Q: What does DFT (r2SCAN) give for FeNiRh$_{2}$ (space group P4/mmm, no. 123)?
A: The interband ε2 (0.5 eV) is 58, the interband ε2 (0.75 eV) is 43, the interband ε2 (1 eV) is 46, the interband ε2 (1.25 eV) is 43, the interband ε2 (1.5 eV) is 42 and the interband ε2 (2 eV) is 35.

Q: What does r2SCAN+rVV10 give for NbTe$_{3}$ (space group Cmcm, no. 63)?
A: The interband ε2 (0.5 eV) is 11, the interband ε2 (0.75 eV) is 13, the interband ε2 (1 eV) is 16, the interband ε2 (1.25 eV) is 14, the interband ε2 (1.5 eV) is 15 and the interband ε2 (2 eV) is 18.

Q: What does DFT (r2SCAN) give for Ge$_{3}$La$_{2}$Rh$_{4}$Y (space group P$\bar{4}$m2, no. 115)?
A: The interband ε2 (3 eV) is 17 and the interband ε2 (5 eV) is 7.6.

Task: estimate the DFT (r2SCAN) result for Cu$_{3}$Ga$_{8}$Sc$_{3}$ (space group Immm, no. 71).
Answer: interband ε2 (0.5 eV) 55, interband ε2 (0.75 eV) 38, interband ε2 (1 eV) 39, interband ε2 (1.25 eV) 36, interband ε2 (1.5 eV) 32 and interband ε2 (2 eV) 30

Task: estimate the DFT (r2SCAN) result for La$_{2}$NiSi$_{3}$ (space group P6/mmm, no. 191).
Answer: interband ε2 (0.5 eV) 20, interband ε2 (0.75 eV) 19, interband ε2 (1 eV) 18, interband ε2 (1.25 eV) 19, interband ε2 (1.5 eV) 26 and interband ε2 (2 eV) 17

Task: estimate the DFT (r2SCAN) result for Sc6PdAu5 (space group Cmmm).
Answer: interband ε2 (0.5 eV) 67, interband ε2 (0.75 eV) 25, interband ε2 (1 eV) 11, interband ε2 (1.25 eV) 5.9, interband ε2 (1.5 eV) 5.6 and interband ε2 (2 eV) 4.8

Q: What does DFT (r2SCAN) give for Au$_{8}$Mg$_{2}$Y (space group C2/m, no. 12)?
A: The interband ε2 (0.5 eV) is 68, the interband ε2 (0.75 eV) is 54, the interband ε2 (1 eV) is 51, the interband ε2 (1.25 eV) is 42, the interband ε2 (1.5 eV) is 31 and the interband ε2 (2 eV) is 18.

Task: estimate the DFT (r2SCAN) result for NiP$_{2}$Pd$_{3}$ (space group Ibam, no. 72).
Answer: interband ε2 (3 eV) 12 and interband ε2 (5 eV) 7.6